Crystal, Space group, Case, Method, Remark, net magnetization [μB/atom]
Fe5Co4Pd, "P4/m, No. 83", -, r²SCAN+rVV10, -, 2.30
NbV4Fe5, P4/mmm, "(110) surface, 5.9 Å film", r²SCAN, doubtful, 0.27
ScCr2Te4 (001), "C2/m, No. 12", film 12.2 angstroms in thickness, HSE, -, 1.00
Co3NiAg2Al15, "Cm, No. 8", -, GGA-PBEsol, -, 0.07
Sc2CoIn (110), "P4/mmm, No. 123", film 4.5 angstroms in thickness, GGA-PBEsol, -, 0.00
Hf5Fe4Zn (110), "P4/mmm, No. 123", film 6.6 angstroms in thickness, GGA-PBEsol, -, 0.17
ordered GdPd2Si0.5Ge1.5, "Amm2, No. 38", -, GGA-PBEsol, -, 1.41
FeGe2, -, "(100) surface slab, thickness ≈ 9 Å, Pb substituted for the outermost Ge", r²SCAN, -, 0.68